First-principles data

formula; symmetry; case; method; result
YScAl2N4 (yttrium scandium aluminum nitride); No. 160; -; r²SCAN; heat of formation -1.6 eV atom⁻¹
CsMgI3 (cesium magnesium iodide); No. 194; (10-10) facet, film 21.1 angstroms in thickness; HSE; "avg. NN distance rNN 3.140 Å; separation of the film's two opposite outermost atomic planes 19.07 Å; shortest interatomic contact 2.880 Å"